First-principles data

Sc4GeSe3 in Cmmm; DFT (r2SCAN); volume 21 Å³ per atom
rhombohedral Ba2LaTaO6 in R-3; hybrid DFT (HSE06); volume 16 Å³ per atom
orthorhombic carbon bisulfide in Cmce; HSE06+D3; volume 29 Å³ per atom
MgZnPt6 in Fm-3m; PET-OMAD-S (machine-learned potential); volume 15 Å³ per atom
orthorhombic CrRuTe in Cmcm, at a pressure of 4 GPa; DFT (LDA); volume 18 Å³ per atom
tetragonal Cu4CoAl5 in P4/mmm; MACE-MPA-0 (machine-learned potential); volume 13 Å³ per atom
orthorhombic La2Pd3Au4 in Fmmm, under biaxial strain of -3% in the (100) plane; DFT (r2SCAN); volume 19 Å³ per atom
hexagonal AuCuFe2O4 in P-6m2, under biaxial strain of -1.2% in the (0001) plane; SCAN+rVV10; volume 11 Å³ per atom
SrCaLu4O8 in Amm2; DFT-PBEsol; volume 14 Å³ per atom
trigonal ordered Sn1.25Si0.75C in P3m1; PET-OMat-S (machine-learned potential); volume 18 Å³ per atom
monoclinic Rh3ReAs4 in Pm; MACE-MPA-0 (machine-learned potential); volume 16 Å³ per atom
tetragonal Eu2Au4AgSn3 in P-4m2; PET-OMat-S (machine-learned potential); volume 25 Å³ per atom
orthorhombic MoCoSi in Pnma; DFT-PBEsol; volume 12 Å³ per atom
trigonal Ti7W6O30 in P3; DFT-PBEsol; volume 12 Å³ per atom
trigonal Pb5SnSe6 in P-3m1, under biaxial strain of +3% in the (11-20) plane; DFT (r2SCAN); volume 30 Å³ per atom
trigonal TiMoTaO6 in P-31c, under uniaxial strain of -1.5% in the [11-20] direction; DFT-PBEsol; volume 11 Å³ per atom
orthorhombic WCrNi in Imma, under biaxial strain of +2% in the (010) plane; DFT-PBEsol; volume 12 Å³ per atom
monoclinic MoPt3Ni in C2/c; PET-OMat-S (machine-learned potential); volume 15 Å³ per atom
PtGe3Ni2Si3 in Amm2; DFT (r2SCAN); volume 15 Å³ per atom
cubic NbInF3 in Pm-3m; DFT (LDA) (remark: doubtful: a missing or small moment may come from starting with too little spin, or none); volume 15 Å³ per atom
orthorhombic PdLi4 in Immm; DFT (r2SCAN); volume 16 Å³ per atom
trigonal Nb3Al2Mo4 in P-3m1; DFT (r2SCAN); volume 16 Å³ per atom
tetragonal TiMn2Pt in P4/mmm, FM configuration; vdW-DF-cx; volume 13 Å³ per atom
trigonal TaW4MoP6 in P3m1; PET-MAD-S 1.6 (machine-learned potential); volume 17 Å³ per atom
monoclinic Co3CuSe4S4 in C2/m; r2SCAN+rVV10; volume 17 Å³ per atom
monoclinic Ba2OHI in C2/m; MACE-MPA-0 (machine-learned potential); volume 30 Å³ per atom
LaAu2ZnGe in P4/nmm; DFT (r2SCAN); volume 21 Å³ per atom
tetragonal ZrVMoGa4 in I-4m2; DFT (r2SCAN); volume 16 Å³ per atom
trigonal ZnBiP in P3m1; DFT (LDA); volume 21 Å³ per atom
triclinic Ca2V2O6F in P1; PBE+U; volume 12 Å³ per atom
ZnGeSe3 in R-3; MACE-MPA-0 (machine-learned potential); volume 25 Å³ per atom
LaPtSn2 in P21/m; DFT-PBEsol; volume 25 Å³ per atom